Relaxed structures from a DFT study of Cl on Te's site at the Zn core of the 30° Shockley partial in ZnTe (F-43m)

They can include metastable forms and reference structures, such as a clean host or a free molecule. Learned potentials proposed many of the starting structures, and made any amorphous part.

The defect in the dipole's cell (ClTe287Zn288, charge -1), relaxed in r2SCAN:
576
Lattice="23.1802 -21.2111 1.0321 21.8721 21.2111 -1.1864 0 0 17.2967" pbc="T T T"
Te 11.873 10.116 -0.572
Zn 14.378 10.997 -0.461
Zn 29.393 11.071 -0.524
Te 14.403 13.673 -0.455
Te 29.39 13.695 -0.487
Te 16.928 6.587 -0.393
Te 24.459 6.618 -0.355
Zn 19.426 7.469 -0.355
Zn 26.941 7.515 -0.424
Te 19.411 10.124 -0.383
Te 26.911 10.154 -0.433
Zn 21.91 11.014 -0.379
Te 21.92 13.664 -0.351
Zn 16.921 14.536 -0.369
Zn 24.421 14.563 -0.382
Zn 24.533 3.974 -0.282
Te 24.458 17.207 -0.305
Zn 19.497 18.092 -0.259
Zn 22.237 0.438 -0.079
Zn 14.734 0.342 -0.002
Zn 19.901 -3.094 0.105
Zn 27.442 -3.087 0.124
Te 17.427 -3.981 0.171
Te 32.565 -3.902 0.244
Te 15.007 -7.514 0.357
Zn 32.559 -6.59 0.36
Zn 12.472 -3.079 0.355
Zn 10.015 -6.628 0.594
Te 9.999 -4.022 0.645
Te 40.151 -4.015 0.743
Zn 35.074 -3.106 0.652
Zn 5.09 -3.09 0.815
Te 42.826 -0.462 0.92
Te 5.178 -0.442 0.936
Te 35.365 -0.429 0.928
Zn 2.734 0.458 1.04
Zn 40.372 0.458 0.992
Te 40.556 3.101 1.202
Zn 5.515 3.973 1.283
Zn 35.681 4.109 1.367
Te 35.672 6.72 1.42
Zn 33.158 0.749 1.491
Zn 8.105 7.467 1.483
Te 10.688 2.973 1.567
Te 33.176 3.302 1.598
Zn 30.663 7.578 1.605
Te 30.651 10.2 1.623
Zn 13.171 3.898 1.719
Te 13.151 6.574 1.67
Te 28.199 6.64 1.737
Te 15.644 10.126 1.713
Zn 25.659 11.036 1.736
Zn 28.155 14.582 1.691
Zn 28.249 4.003 1.789
Te 20.702 6.606 1.816
Zn 15.65 7.458 1.753
Zn 23.192 7.493 1.804
Te 23.166 10.14 1.781
Zn 18.149 11.001 1.773
Te 18.168 13.66 1.794
Te 25.66 13.677 1.768
Zn 20.676 14.546 1.815
Te 18.287 3.071 1.874
Te 25.793 3.086 1.892
Zn 20.77 3.956 1.895
Te 20.722 17.197 1.893
Zn 23.232 18.104 1.87
Zn 11.17 0.299 1.984
Zn 25.993 0.447 2.048
Te 23.52 -0.449 2.091
Te 30.967 -0.438 2.061
Zn 18.498 0.428 2.092
Te 16.05 -0.472 2.167
Te 26.151 -18.103 2.292
Zn 21.188 -17.208 2.327
Te 21.178 -3.975 2.274
Te 28.737 -3.962 2.322
Zn 16.166 -3.107 2.337
Zn 23.662 -3.093 2.255
Te 21.253 -14.563 2.4
Te 28.753 -14.576 2.407
Zn 23.759 -13.678 2.379
Te 23.777 -11.027 2.4
Zn 26.282 -10.151 2.416
Zn 18.781 -10.137 2.438
Te 18.752 -7.499 2.413
Te 26.272 -7.495 2.377
Zn 21.241 -6.618 2.363
Zn 28.777 -6.626 2.426
Zn 31.246 -3.099 2.367
Zn 16.302 -13.644 2.491
Te 31.299 -11.067 2.502
Te 16.288 -11.016 2.52
Te 33.817 -7.505 2.546
Zn 13.754 -6.646 2.535
Te 13.715 -4.03 2.485
Zn 33.805 -10.188 2.604
Zn 11.278 -10.145 2.686
Te 11.265 -7.526 2.728
Zn 36.331 -6.656 2.737
Te 36.379 -3.982 2.801
Zn 8.806 -3.101 2.851
Zn 38.917 -3.12 2.914
Te 6.303 -3.999 2.952
Te 8.859 -0.476 3.087
Te 39.081 -0.461 3.123
Zn 6.438 0.479 3.091
Zn 44.07 0.453 3.098
Te 1.474 -0.451 3.187
Zn 36.641 0.503 3.157
Te 6.774 3.109 3.449
Zn 39.343 4.012 3.377
Te 36.841 3.124 3.495
Zn 9.365 3.918 3.641
Zn 34.423 7.577 3.61
Te 9.351 6.59 3.67
Zn 31.89 4.122 3.787
Te 31.921 6.73 3.762
Zn 11.871 7.438 3.813
Te 11.878 10.123 3.756
Zn 29.395 11.066 3.801
Te 29.39 13.692 3.838
Te 14.508 3.049 3.936
Te 16.933 6.594 3.931
Zn 26.938 7.518 3.904
Te 19.411 10.128 3.938
Te 26.911 10.156 3.891
Zn 14.382 10.999 3.867
Zn 21.91 11.016 3.946
Te 14.406 13.669 3.873
Zn 24.421 14.563 3.941
Te 29.488 3.121 3.976
Zn 16.997 3.937 4.018
Zn 24.525 3.973 4.045
Te 24.457 6.617 3.968
Zn 19.43 7.474 3.971
Te 21.92 13.665 3.97
Zn 16.92 14.538 3.958
Te 24.456 17.207 4.013
Te 22.051 3.079 4.072
Zn 19.493 18.093 4.066
Te 27.237 -0.451 4.245
Zn 22.241 0.437 4.233
Zn 29.676 0.499 4.2
Te 12.355 -0.499 4.313
Te 19.777 -0.455 4.263
Zn 14.789 0.421 4.319
Te 24.939 -3.974 4.436
Zn 19.905 -3.097 4.428
Te 22.402 -18.109 4.481
Zn 24.922 -17.215 4.463
Te 24.996 -14.563 4.538
Te 22.501 -7.501 4.529
Zn 24.997 -6.624 4.528
Te 17.435 -3.991 4.498
Zn 27.434 -3.099 4.458
Te 17.516 -14.561 4.639
Zn 20.015 -13.674 4.57
Zn 27.517 -13.695 4.572
Te 20.024 -11.03 4.595
Te 27.537 -11.033 4.585
Zn 22.521 -10.148 4.561
Te 30.056 -7.5 4.605
Zn 17.49 -6.625 4.58
Te 32.578 -3.915 4.583
Zn 12.455 -3.108 4.638
Zn 30.054 -10.177 4.659
Zn 15.034 -10.149 4.697
Te 15.011 -7.524 4.687
Zn 32.561 -6.603 4.686
Te 12.535 -11.013 4.833
Zn 10.02 -6.647 4.914
Te 10.002 -4.034 4.984
Zn 35.11 -3.121 4.974
Te 40.153 -4.015 5.072
Zn 5.089 -3.092 5.132
Te 42.801 -0.461 5.243
Te 5.183 -0.444 5.243
Te 35.36 -0.448 5.316
Zn 40.337 0.453 5.314
Zn 10.044 0.3 5.409
Zn 2.737 0.458 5.355
Te 40.536 3.095 5.529
Zn 5.53 3.967 5.623
Zn 35.677 4.079 5.695
Te 35.67 6.696 5.749
Te 10.585 2.965 5.809
Zn 8.114 7.446 5.842
Zn 33.155 0.732 5.886
Te 33.168 3.288 5.937
Zn 30.661 7.575 5.95
Te 30.651 10.198 5.95
Te 13.126 6.519 5.995
Te 15.64 10.098 6.034
Zn 28.145 14.575 6.016
Zn 13.135 3.814 6.052
Zn 28.233 4.012 6.142
Te 20.705 6.604 6.14
Te 28.193 6.646 6.065
Zn 15.627 7.425 6.078
Zn 23.195 7.489 6.132
Te 23.164 10.136 6.105
Zn 18.143 10.989 6.097
Zn 25.657 11.03 6.063
Te 18.169 13.65 6.116
Te 25.653 13.669 6.092
Zn 20.676 14.544 6.138
Te 18.296 3.071 6.204
Te 25.78 3.085 6.218
Zn 20.779 3.954 6.225
Te 20.727 17.196 6.214
Zn 23.237 18.104 6.192
Te 23.491 -0.455 6.416
Te 30.945 -0.444 6.391
Zn 18.51 0.426 6.41
Zn 25.953 0.444 6.386
Te 16.059 -0.465 6.483
Te 26.16 -18.105 6.617
Te 21.17 -3.981 6.601
Te 28.729 -3.968 6.65
Zn 16.155 -3.106 6.648
Zn 23.653 -3.099 6.581
Zn 21.171 -17.214 6.651
Te 21.244 -14.568 6.724
Te 28.757 -14.582 6.739
Zn 23.751 -13.682 6.702
Te 23.772 -11.031 6.723
Zn 26.277 -10.155 6.739
Te 18.748 -7.506 6.741
Te 26.267 -7.499 6.701
Zn 21.235 -6.624 6.688
Zn 28.772 -6.63 6.748
Zn 31.239 -3.107 6.693
Zn 16.296 -13.656 6.819
Te 31.301 -11.081 6.839
Te 16.285 -11.028 6.848
Zn 18.776 -10.144 6.764
Te 13.701 -4.014 6.802
Zn 33.802 -10.19 6.931
Te 33.817 -7.509 6.874
Zn 13.751 -6.631 6.85
Zn 11.278 -10.143 7.016
Te 11.265 -7.524 7.057
Zn 36.331 -6.659 7.062
Te 36.38 -3.99 7.142
Zn 8.765 -3.064 7.154
Zn 38.913 -3.12 7.239
Te 6.285 -4.011 7.274
Zn 6.476 0.39 7.411
Zn 44.067 0.45 7.413
Te 1.478 -0.451 7.505
Te 8.87 -0.51 7.546
Te 39.067 -0.464 7.459
Zn 36.615 0.483 7.581
Zn 39.318 4.001 7.708
Te 6.76 3.055 7.785
Te 36.821 3.116 7.842
Zn 34.417 7.561 7.941
Zn 9.352 3.785 7.987
Te 9.36 6.507 8.012
Te 31.92 6.708 8.092
Zn 11.859 7.422 8.131
Te 11.873 10.108 8.077
Zn 29.393 11.067 8.126
Zn 31.905 4.089 8.168
Zn 26.94 7.513 8.242
Te 26.91 10.152 8.218
Zn 14.383 10.973 8.186
Te 14.417 13.641 8.182
Te 29.389 13.691 8.16
Te 14.493 3.01 8.264
Te 29.48 3.119 8.299
Zn 16.97 3.924 8.335
Te 16.928 6.585 8.254
Te 24.458 6.613 8.296
Zn 19.426 7.468 8.293
Te 19.41 10.123 8.262
Zn 21.909 11.013 8.269
Te 21.919 13.663 8.295
Zn 16.926 14.529 8.28
Zn 24.42 14.563 8.265
Te 24.457 17.206 8.339
Te 22.058 3.077 8.404
Zn 24.534 3.969 8.385
Zn 19.501 18.091 8.387
Te 12.338 -0.551 8.506
Zn 29.648 0.495 8.529
Te 19.772 -0.454 8.595
Te 27.208 -0.457 8.561
Zn 14.736 0.341 8.647
Zn 22.239 0.434 8.574
Te 22.396 -18.112 8.8
Zn 24.917 -17.218 8.781
Te 17.425 -3.985 8.819
Te 24.927 -3.982 8.759
Zn 19.898 -3.097 8.753
Zn 27.417 -3.1 8.784
Te 24.991 -14.565 8.86
Zn 20.008 -13.681 8.896
Zn 27.509 -13.692 8.893
Te 20.02 -11.037 8.92
Te 27.534 -11.031 8.907
Zn 22.517 -10.154 8.886
Te 22.496 -7.507 8.854
Te 30.054 -7.494 8.927
Zn 17.485 -6.622 8.905
Zn 24.991 -6.631 8.852
Te 32.583 -3.909 8.903
Te 17.51 -14.571 8.967
Zn 30.049 -10.165 8.977
Zn 15.029 -10.148 9.021
Te 15.005 -7.52 9.006
Zn 32.56 -6.592 9.007
Zn 12.472 -3.08 9.004
Te 12.535 -11.024 9.156
Zn 10.014 -6.629 9.242
Te 9.999 -4.023 9.293
Zn 35.113 -3.056 9.291
Te 40.163 -4.022 9.39
Zn 5.089 -3.091 9.461
Te 42.807 -0.462 9.565
Te 5.176 -0.443 9.581
Zn 40.34 0.443 9.633
Te 35.281 -0.427 9.706
Zn 2.732 0.457 9.681
Te 40.535 3.087 9.851
Zn 5.514 3.971 9.93
Zn 35.592 4.056 10.036
Te 35.663 6.681 10.079
Zn 8.105 7.463 10.131
Te 10.688 2.972 10.216
Te 33.148 3.178 10.266
Te 13.151 6.571 10.319
Zn 30.663 7.574 10.27
Te 30.649 10.199 10.271
Zn 28.154 14.582 10.337
Zn 13.171 3.896 10.367
Te 28.201 6.63 10.394
Zn 15.652 7.451 10.403
Te 15.646 10.118 10.366
Te 23.165 10.138 10.43
Zn 18.151 10.995 10.421
Zn 25.658 11.036 10.387
Te 18.173 13.653 10.443
Te 25.659 13.677 10.416
Te 18.288 3.071 10.524
Zn 20.772 3.954 10.548
Zn 28.27 3.986 10.499
Te 20.702 6.604 10.465
Zn 23.193 7.491 10.456
Zn 20.679 14.545 10.463
Te 20.729 17.196 10.538
Zn 23.238 18.104 10.516
Zn 11.17 0.299 10.632
Te 25.801 3.082 10.553
Te 30.9 -0.431 10.661
Zn 18.502 0.428 10.744
Zn 25.985 0.441 10.733
Te 16.053 -0.472 10.816
Te 23.512 -0.452 10.75
Te 26.151 -18.105 10.938
Te 21.171 -3.98 10.924
Zn 23.654 -3.097 10.909
Zn 31.177 -3.041 10.944
Zn 21.168 -17.217 10.973
Te 21.243 -14.572 11.047
Zn 23.75 -13.687 11.027
Te 23.768 -11.036 11.048
Te 26.258 -7.508 11.025
Zn 21.235 -6.623 11.012
Te 28.704 -3.985 10.971
Zn 16.166 -3.107 10.986
Te 28.751 -14.578 11.055
Zn 16.282 -13.662 11.142
Zn 26.273 -10.162 11.064
Zn 18.773 -10.145 11.087
Te 18.747 -7.507 11.062
Zn 28.76 -6.639 11.069
Te 13.715 -4.03 11.134
Te 31.298 -11.071 11.151
Te 16.282 -11.03 11.17
Te 33.818 -7.51 11.195
Zn 13.753 -6.647 11.183
Zn 33.264 0.642 11.169
Zn 33.804 -10.194 11.252
Zn 11.276 -10.146 11.334
Te 11.265 -7.527 11.375
Zn 36.349 -6.709 11.367
Te 36.432 -4.032 11.403
Zn 8.806 -3.101 11.498
Te 6.302 -3.999 11.598
Zn 38.965 -3.128 11.574
Te 8.858 -0.475 11.734
Zn 6.437 0.479 11.737
Zn 44.073 0.453 11.733
Te 1.477 -0.451 11.83
Te 39.105 -0.477 11.806
Zn 36.672 0.482 11.802
Zn 39.311 3.994 12.025
Te 6.774 3.108 12.096
Te 36.815 3.098 12.163
Zn 34.41 7.581 12.249
Zn 9.365 3.918 12.289
Te 9.351 6.589 12.318
Te 31.92 6.73 12.417
Te 11.878 10.122 12.405
Zn 29.394 11.069 12.447
Zn 31.984 4.114 12.452
Zn 11.871 7.437 12.462
Te 26.911 10.155 12.54
Zn 14.384 10.99 12.521
Te 14.411 13.662 12.527
Te 29.389 13.695 12.485
Te 14.508 3.049 12.585
Te 29.55 3.084 12.633
Te 16.933 6.594 12.583
Te 24.459 6.615 12.618
Zn 19.43 7.473 12.62
Zn 26.942 7.516 12.556
Te 19.412 10.127 12.589
Zn 21.911 11.015 12.594
Te 21.921 13.665 12.62
Zn 16.929 14.52 12.609
Zn 24.422 14.565 12.589
Te 22.056 3.079 12.725
Zn 16.996 3.937 12.668
Zn 24.532 3.97 12.701
Te 24.457 17.208 12.662
Zn 19.516 18.091 12.716
Te 19.78 -0.454 12.917
Te 27.254 -0.444 12.918
Zn 22.244 0.437 12.895
Zn 29.743 0.415 12.885
Te 12.354 -0.498 12.96
Zn 14.789 0.421 12.966
Te 22.401 -18.11 13.122
Zn 24.921 -17.216 13.108
Te 17.436 -3.99 13.148
Te 24.934 -3.976 13.086
Zn 19.906 -3.096 13.079
Zn 27.424 -3.083 13.11
Te 24.995 -14.564 13.185
Zn 20.007 -13.681 13.218
Zn 27.515 -13.697 13.22
Te 20.02 -11.036 13.243
Te 27.534 -11.036 13.233
Zn 22.517 -10.151 13.209
Te 22.498 -7.504 13.178
Zn 17.491 -6.624 13.228
Zn 24.993 -6.625 13.177
Te 32.512 -3.911 13.208
Te 17.509 -14.574 13.286
Zn 30.052 -10.183 13.307
Zn 15.033 -10.147 13.344
Te 15.012 -7.522 13.334
Te 30.043 -7.508 13.25
Zn 32.539 -6.61 13.325
Zn 12.455 -3.107 13.286
Te 12.536 -11.007 13.478
Zn 33.361 0.708 13.53
Zn 10.019 -6.645 13.56
Te 10.001 -4.032 13.631
Zn 35.071 -3.594 13.554
Te 40.179 -4.031 13.727
Zn 5.09 -3.092 13.78
Te 42.835 -0.463 13.892
Te 5.184 -0.443 13.89
Zn 2.739 0.46 14
Zn 40.386 0.464 13.958
Cl 35.74 -0.223 14.142
Zn 10.043 0.3 14.056
Te 40.55 3.105 14.168
Zn 5.531 3.969 14.271
Zn 35.618 4.109 14.33
Te 35.675 6.72 14.387
Te 10.584 2.965 14.458
Zn 8.116 7.449 14.49
Te 33.204 3.191 14.592
Te 13.126 6.521 14.644
Zn 30.661 7.586 14.582
Te 30.65 10.209 14.598
Zn 13.134 3.815 14.701
Te 28.201 6.636 14.711
Zn 15.626 7.428 14.73
Te 15.639 10.102 14.691
Zn 18.145 10.986 14.748
Zn 25.658 11.032 14.71
Te 25.654 13.671 14.741
Zn 28.146 14.577 14.664
Zn 28.271 3.992 14.754
Te 20.705 6.605 14.789
Zn 23.195 7.492 14.777
Te 23.165 10.138 14.754
Te 18.172 13.647 14.772
Zn 20.678 14.542 14.789
Zn 23.243 18.104 14.844
Te 18.295 3.072 14.853
Te 25.802 3.088 14.869
Zn 20.777 3.956 14.872
Te 20.732 17.194 14.87
Te 31.206 -0.359 15.02
Zn 25.975 0.446 15.045
Te 16.058 -0.464 15.132
Te 23.507 -0.45 15.076
Zn 18.507 0.427 15.06
Zn 23.66 -3.093 15.232
Te 26.161 -18.103 15.263
Zn 21.182 -17.207 15.294
Zn 23.756 -13.677 15.349
Te 26.275 -7.49 15.348
Zn 21.24 -6.618 15.337
Te 21.176 -3.976 15.251
Te 28.747 -3.948 15.288
Zn 16.156 -3.104 15.296
Zn 31.224 -2.979 15.334
Te 21.25 -14.562 15.37
Te 28.759 -14.58 15.387
Te 23.776 -11.025 15.37
Zn 18.781 -10.137 15.411
Zn 26.281 -10.146 15.386
Te 18.752 -7.5 15.389
Zn 28.779 -6.609 15.394
Te 13.701 -4.011 15.45
Zn 16.3 -13.647 15.46
Te 31.303 -11.076 15.487
Te 16.291 -11.019 15.494
Te 33.816 -7.495 15.516
Zn 13.752 -6.628 15.497
Zn 33.805 -10.183 15.578
Zn 11.278 -10.137 15.658
Te 11.266 -7.518 15.704
Zn 36.334 -6.648 15.709
Te 36.381 -3.945 15.776
Zn 8.766 -3.063 15.803
Te 6.285 -4.01 15.923
Zn 38.947 -3.106 15.871
Te 39.125 -0.454 16.103
Zn 6.475 0.391 16.06
Zn 44.085 0.455 16.066
Te 1.491 -0.451 16.156
Te 8.869 -0.509 16.194
Zn 36.74 0.595 16.179
Te 6.76 3.056 16.434
Zn 39.366 4.033 16.352
Te 36.859 3.191 16.465
Zn 9.352 3.787 16.635
Zn 34.419 7.58 16.567
Zn 31.923 4.109 16.7
Te 9.361 6.51 16.66
Te 31.925 6.725 16.727
Zn 11.86 7.428 16.779
Te 14.491 3.011 16.912
Te 29.512 3.112 16.939
Te 22.057 3.08 17.048
Zn 16.969 3.925 16.983
Zn 29.753 0.473 17.07
Te 12.337 -0.55 17.155
Te 19.771 -0.452 17.243
Te 27.283 -0.442 17.208
Te 22.404 -18.107 17.446
Zn 24.924 -17.214 17.429
Te 24.948 -3.969 17.408
Te 24.995 -14.561 17.508
Zn 20.026 -13.665 17.543
Zn 27.512 -13.688 17.541
Zn 22.528 -10.142 17.534
Te 22.507 -7.496 17.502
Zn 25.003 -6.619 17.5
Te 17.528 -14.545 17.611
Te 20.031 -11.023 17.568
Te 27.537 -11.026 17.555
Zn 30.051 -10.159 17.625
Te 30.055 -7.487 17.573
Zn 17.488 -6.617 17.552
Zn 15.033 -10.14 17.665
Te 12.537 -11.009 17.801
